DFT results

HfIrSn (space group F-43m)
functional: PET-OMat-S (machine-learned potential)
mean atomic volume: 21.5 A^3/atom

La2FeGe4 (space group Amm2)
functional: PET-OMat-S (machine-learned potential)
mean atomic volume: 22.0 A^3/atom